DFT results

compound, symmetry, theory, static k value, observed
α-NaVO3, -, r2SCAN meta-GGA, 6.6, "static permittivity = 17 (α, single crystal, along Z)"
orthorhombic KNaTe, Pnma, r²SCAN+rVV10, 7.7, -
tetragonal BaAc2BeO5, I4/mcm, DFT (PBEsol), 27.6, -
triclinic NaAlB2O5, P1, r²SCAN+rVV10, 6.7, -
trigonal Y2O2Se, P-3m1, r2SCAN meta-GGA, 13.5, -
monoclinic K2ZnBr4, P21, r²SCAN+rVV10, 6.1, -
monoclinic Na5LuW4O16, C2/m, r2SCAN meta-GGA, 6.6, -
orthorhombic KVOF4, Pna21, r2SCAN meta-GGA, 5.9, -
In3IBr2, Cmcm, r²SCAN+rVV10, 52.3, -
triclinic SrCd(SeCN)4, P-1, r2SCAN meta-GGA, 11.2, -
monoclinic BiSbS3, P21/m, DFT (PBEsol), 53.7, -
2H-CdI2, -, r²SCAN+rVV10, 9.8, "CdI2 (phase not stated): static permittivity = 12.9 (in the basal plane, infrared reflectivity)"
rhombohedral KPF6, R-3, r²SCAN+rVV10, 4.5, -
monoclinic VO2F, Cc, r²SCAN+rVV10, 12.8, -
cubic NaLi2Sb, Fm-3m, r²SCAN+rVV10, 14.7, -
cubic perovskite LiBaF3, -, HSE06 hybrid DFT, 16.1, static permittivity = 11.71 (cubic)